zinc blende ZnS doped with 33.3% Cd on the cation sites, fully relaxed, single Zn$_{32}$Cd$_{16}$S$_{48}$ SQS by PBEsol (remark: the same calculation in HSE06 missed its lab check) -> calculated energy band gap (counting any defect levels) 1.61 eV
bilayer ZnCl$_2$ of CdI$_2$ type with parallel layers in AbC/BcA stacking, anion positions in capital letters, lowest atomic plane first by rev-vdW-DF2 with spin-orbit coupling (remark: not checked against measurements) -> calculated energy band gap 4.24 eV
(001) superlattice composed of the perovskites SrTiO$_3$ and LaScO$_3$, 1/1 cation-layer stacking, stress-free Pc structure by HSE06 on r²SCAN+rVV10 geometries (remark: not checked against measurements) -> calculated energy band gap 3.80 eV
polar orthorhombic (Pca21) HfO$_2$ with Gd on 6.25% of the cation sites and compensating vacancies on 1.56% of the O sites, on a (001) polar-phase template at +2% epitaxial strain, in its own energetically favored orientation, one Hf$_{30}$Gd$_2$O$_{63}$ quasirandom configuration by HSE06 on r²SCAN+rVV10 geometries (remark: not checked against measurements; 4f levels left out) -> calculated energy band gap (counting any defect levels) 4.98 eV